Simulation summary

iron indium oxide (FeInO) [P4/mmm] by r2SCAN+rVV10 => mean Bader basin volume (Fe) 11.5 Å³, mean Bader basin volume (In) 25.5 Å³, mean Bader basin volume (O) 13.1 Å³
K4BiPu3O12 [P-1] by r2SCAN+U => volume 15.7 Å³/atom
CaSc [P4/nmm] by r2SCAN meta-GGA => field gradient Vzz (Ca) -0.96 ×10²¹ V/m², field gradient's asymmetry (Ca) 0.00, quadrupole coupling size (Ca) 0.947 MHz, highest NQR line (Ca) 0.203 MHz, field gradient Vzz (Sc) 1.77 ×10²¹ V/m², field gradient's asymmetry (Sc) 0.00
Sr2GeS4 [Pnma] by r2SCAN+rVV10 => energy above hull 23 meV/atom, cohesive energy 4.53 eV/atom, density 3.14 g/cm³; vs measured: Sr2GeS4 (monoclinic, P21/m): density = 3.51 g/cm³
C10H18O6Zn [P21/c] by HSE06 hybrid DFT => calculated band gap 4.18 eV
Ce2CrIrP2O2 [P-4m2] by r2SCAN meta-GGA => states at Fermi level with spin-orbit coupling 0.69 per eV per atom
intermetallic NbRh2Pt [P4/mmm] by r2SCAN meta-GGA => colour CIELAB (L*) 83, colour CIELAB (a*) 1, colour CIELAB (b*) -2, colour CIELAB (C*) 3
C26H24Br2CuN4O8 [P-1] by r2SCAN+rVV10 => calculated band gap 1.86 eV
FeSe2O5 [Pbcn] by r2SCAN+U shifted to the HSE06 gap => refractive index at 589 nm (along a) 2.08, refractive index at 589 nm (along b) 2.12, refractive index at 589 nm (along c) 2.00
intermetallic LaY2Ni [Pnma] by r2SCAN meta-GGA => mean Bader basin volume (La) 30.1 Å³, mean Bader basin volume (Y) 25.7 Å³, mean Bader basin volume (Ni) 31.0 Å³
intermetallic ScHfGa2 [Amm2] by r2SCAN meta-GGA => interband ε2 (0.5 eV) 50, interband ε2 (0.75 eV) 34, interband ε2 (1 eV) 25, interband ε2 (1.25 eV) 18, interband ε2 (1.5 eV) 17, interband ε2 (2 eV) 14
rubidium zirconium fluoride (Rb5Zr2F13) [C2/m] by r2SCAN meta-GGA => volume 19.0 Å³/atom
intermetallic YPtIn4 [Cmcm] by r2SCAN meta-GGA => mean Bader charge (Y) 1.65 e, mean Bader charge (Pt) -1.60 e, mean Bader charge (In) -0.01 e
silver iron molybdenum oxide (AgFe2Mo3O12) [P-1] by r2SCAN+U => elastic constant (C24) -2.4 GPa, elastic constant (C25) -7.0 GPa, elastic constant (C26) 8.6 GPa, elastic constant (C34) -0.7 GPa, elastic constant (C35) -15.8 GPa, elastic constant (C36) -3.4 GPa
calcium lanthanum telluride (Ca6LaTe8) [Fm-3m] by r2SCAN+rVV10 => shear modulus 17.2 GPa, Young's modulus 44.4 GPa, Poisson ratio 0.29, density 4.57 g/cm³, hydrostatic bulk modulus 35.4 GPa, universal anisotropy index 1.3
Ag3SbSe6Y2 [C2/m] by r2SCAN meta-GGA => mean electron mass 0.43 m_e